DFT results

La2Pd2Pb (P4/mbm) was studied in PBE+SOC, where its density of states within about 0.2 eV of the Fermi energy equals 0.657 states/eV per atom.
Within WC, MnCoNi6 (P4/mmm) is found to have a density of states within about 0.2 eV of the Fermi energy of 1.167 states/eV per atom, an electron spin polarization in an energy window around EF of -59.13 % and a highest spin moment of any atom of 3.168 μB.
NiW (Pmm2) (-1.5% (001) biaxial strain) was studied in DFT-PBEsol, where its density of states within about 0.2 eV of the Fermi energy equals 0.902 states/eV per atom, its ΔE vs. the undeformed cell equals 7.718 meV atom⁻¹ and its average in-plane stress (tensile positive) equals -6.030 GPa.
Ta2TiSi6 (C222) (-3% [010] uniaxial strain, lateral dimensions fixed) was studied in DFT-PBE, where its density of states within about 0.2 eV of the Fermi energy equals 0.224 states/eV per atom.
Within DFT (LDA), ReMoS2Se2 (Pm) is found to have a density of states within about 0.2 eV of the Fermi energy of 0.449 states/eV per atom.
ReB2-type RuB2 was studied in DFT (LDA), where its density of states within about 0.2 eV of the Fermi energy equals 0.354 states/eV per atom.
RuRh (C2) (at 16 GPa) was studied in LAK, where its density of states within about 0.2 eV of the Fermi energy equals 0.857 states/eV per atom.
Within PW91, Ca2CuO3 (Immm) is found to have a density of states within about 0.2 eV of the Fermi energy of 0.120 states/eV per atom.
InSbPAs (Pmm2) was studied in DFT-PBE, where its density of states within about 0.2 eV of the Fermi energy equals 0.289 states/eV per atom.
Within PBEsol+D3, a sheet of CuSn3O4 (uniaxial strain of +6% in the sheet plane, transverse to the shortest primitive vector, no Poisson relaxation) is found to have a density of states within about 0.2 eV of the Fermi energy of 0.338 states/eV per atom and a highest spin moment of any atom of 0.001 μB.
TaMoN2 (Imm2) (ε_[010] = +1.2%, uniaxial) was studied in DFT-PBEsol, where its density of states within about 0.2 eV of the Fermi energy equals 0.403 states/eV per atom, its ΔE vs. the undeformed cell equals 3.162 meV atom⁻¹ and its axial stress under uniaxial loading (tensile positive) equals 8.313 GPa.
Mg4ReN4 (P-43m) was studied in DFT (r2SCAN), where its density of states within about 0.2 eV of the Fermi energy equals 0.216 states/eV per atom, its electron spin polarization in an energy window around EF equals 52.81 % and its highest spin moment of any atom equals 1.973 μB.